{"compound": "O diffusion in fcc Cu along the Σ3 (111) symmetric tilt grain boundary with tilt axis [1-10]", "method": "DFT (PBEsol)", "remark": "the same calculation in r2SCAN missed its lab check", "diffusion activation energy along [1-10], including any defect formation [eV]": 0.63, "diffusion activation energy along [11-2], including any defect formation [eV]": 0.63, "minimum activation energy over directions, referenced to bulk diffusion [eV]": 0.06, "activation energy in the easiest direction minus the bulk value, plus the segregation energy [eV]": -0.03}
{"compound": "Rh self-diffusion along the Σ5 (310)[001] symmetric tilt grain boundary in fcc Rh", "method": "r2SCAN meta-GGA", "remark": "this method missed its lab check", "diffusion activation energy along [001], including any defect formation [eV]": 1.37, "diffusion activation energy along [1-30], including any defect formation [eV]": 1.32, "minimum activation energy over directions, referenced to bulk diffusion [eV]": -2.38}